We ran PBE+D3 on InAlN2 (space group R3m, No. 160) (uniaxially strained by -1.6% along [0001]) and found that its V/N is 13.1 Å³ per atom.

When LuSbO3 (space group R-3, No. 148) is calculated with MS2 (remark: doubtful), the reciprocal of the direction-averaged inverse hole effective mass is 3.157 m₀.